formula & space group & theory & result \\
\hline
NaSi$_6$N$_4$ & Cc & r2SCAN & net magnetization 0.00 Bohr magnetons per atom \\
tantalum pentoxide & C2/m & r2SCAN & average surface energy of the equilibrium crystal shape 0.85 J/m^2; surface area fraction of the dominant form on the equilibrium crystal shape 31 %; flatness of the equilibrium crystal shape 1; particle elongation (Gibbs–Wulff construction) 1.53; Wulff crystal sphericity 0.87; 5 nm particle formation energy -2.976 eV per atom \\